First-principles data

## scrutinyite (plumbic oxide), +2% biaxial strain in the (100) plane, other dimensions held
PET-OMAD-S+D3(BJ) (machine-learned potential) results
E$_{strain}$: 6.508 meV atom⁻¹
⟨σ$_{∥}$⟩ (tension positive): 3.831 GPa

## Sn3Ge3N8 (space group Imm2)
r2SCAN+D3(BJ)-ATM results
calculated minimum direct band gap: 0.993 eV